amorphous Ga65Ge16W12Mg7 oxide | r2SCAN+rVV10 (remark: a learned potential made the glass) | mass density ρ_m 5.094 g/cm3 | tensile modulus 89.5 GPa | ⟨CN_cation⟩ 4.69 | average bond length 1.881 Å | E_form -2.04 eV per atom
Co51Fe38P11 glass | r2SCAN (remark: a learned potential made the glass) | mass density ρ_m 7.956 g/cm3 | ⟨CN⟩ 12.5 | average bond length 2.539 Å | E_form -0.0426 eV per atom
amorphous Hf32Si30Nb20Zr18 oxide | r2SCAN+rVV10 (remark: a learned potential made the glass) | mass density ρ_m 5.372 g/cm3 | tensile modulus 96.4 GPa | ⟨CN_cation⟩ 5.37 | average bond length 1.963 Å | E_form -3.27 eV per atom
Al0.65Zr0.27Hf0.08O0.752N0.615 glass | r2SCAN+rVV10 (remark: a learned potential made the glass) | mass density ρ_m 4.506 g/cm3 | tensile modulus 168 GPa | ⟨CN_cation⟩ 4.71 | average bond length 1.973 Å | E_form -2.46 eV per atom